Computed values

According to r2SCAN, orthorhombic CoNiIn6 intermetallic in Pmn21 has an energy of mixing from CoIn3 and NiIn3 in the P42/mnm structure of 1.458 meV/atom.